Simulation summary

When a ruthenium dopant on an iron site (RuFe) (site 2 of 3) in Fe6Co2PtNi3 [Amm2, No. 38] (x_Ru = 8.33%) is calculated with DFT (PBEsol), the DOS within ~0.4 eV of EF is 1.134 states/eV per atom, the spin polarization ratio near the Fermi energy is -11.60 %, the total magnetic moment per cell is 36.83 μ_B and the maximum spin magnetic moment on a single atom is 2.564 μ_B.

We ran AM05 on neutral interstitial oxygen (O_i) in Co3NiSi8 [I4/mmm, No. 139] (supercell of 24 atoms) and found that its DOS within ~0.4 eV of EF is 0.238 states/eV per atom.

When ZrPtGe2 [Pmn21, No. 31] is calculated with DFT (PBEsol), the volume per atom is 17 Å³ per atom.

We ran DFT-LDA on the (010) facet of lanthanum yttriate (LaYO3) [P21/m, No. 11] (thickness t = 7.5 Å) and found that its EA is 1.6 eV.